Simulation summary

H-saturated Si(001)-(2×1) surface, reaction GaCH3(g) + H* → GaH(CH3)* (insertion in a surface bond) at a surface Ge atom next to Ge, computational cell spanning 2.36 nm^2; HSE06-D3(BJ)//r2SCAN+rVV10 with a ωB97M-V cluster correction (remark: not checked against measurements); adsorption energy E_ads of the reactant (negative = exothermic): -0.50 eV; reaction energy relative to the separated reactants: -1.34 eV
ferroelectric orthorhombic (Pca2_1) Hf0.5Zr0.5O2 (001) film sandwiched between short-circuited NiO2-terminated LaNiO3(001) electrodes, 8 cation planes thick, ordered alloy, cubic perovskite LaNiO3 strained to fit the film, abrupt single-domain model, polarization counted from cubic fluorite; RPBE on r2SCAN+rVV10 geometries (remark: the same calculation in r2SCAN+rVV10 missed its lab check; the electrode is strained by up to 6.2%; an electrode reconstructed; a band edge is near the Fermi level in r2SCAN+rVV10, so carriers may spill into the film; includes any change in the interface's bonding); change in electron Schottky barrier height on polarization reversal (P away from minus toward the electrode): 0.05 eV